Simulation summary

RPA@r²SCAN predicts that InBNAs (space group Amm2) has an E_form of -0.11 eV atom⁻¹.

r2SCAN gives TlAsTe2 (space group No. 160) an E_form of -0.12 eV atom⁻¹.

PBEsol+D3(BJ) gives Cd4MgSeS4 (space group No. 82) (remark: doubtful: it includes the strain energy of another functional's geometry) an E_form of -0.78 eV atom⁻¹.

PBEsol predicts that PbGe13 (space group No. 119) has an E_form of 0.06 eV atom⁻¹.

LDA predicts that ZrSn4S9Te (space group No. 156) (remark: doubtful: it includes the strain energy of another functional's geometry) has an E_form of -0.69 eV atom⁻¹.

HSE06 gives PdCa3Ba (space group No. 221) (remark: doubtful: it includes the strain energy of another functional's geometry) an E_form of -0.35 eV atom⁻¹.

LDA gives HfAu2Zn (space group P4/mmm) (remark: doubtful: it includes the strain energy of another functional's geometry) an E_form of -0.42 eV atom⁻¹.

PBEsol predicts that Zn3AgCu2 (space group P4/mmm) has an E_form of -0.09 eV atom⁻¹.

AM05 predicts that AlNi2La2 (space group No. 71) (remark: doubtful: it includes the strain energy of another functional's geometry) has an E_form of -0.40 eV atom⁻¹.

PBEsol predicts that SrCaCu4Si4 (space group Cmmm) has an E_form of -0.42 eV atom⁻¹.

r²SCAN+SOC predicts that Hf2W3VC6 (space group P3m1) has an E_form of -0.37 eV atom⁻¹.

PET-MAD-S 1.6 (machine-learned potential) predicts that AlGaCu2S3Se (space group No. 1) has an E_form of -0.81 eV atom⁻¹.